DFT results

ligand-exchange pathway from MoO₂F₂ + SiCl₄ to MoO₂ClF + SiCl₃F in the gas phase by ωB97M-V//ωB97X-D3(BJ) -> Eckart κ(T) for the highest transition state at T = 100 °C 1, Eckart κ(T) for the highest transition state at T = 200 °C 1, Eckart κ(T) for the highest transition state at T = 300 °C 1, Eckart κ(T) for the highest transition state at T = 400 °C 1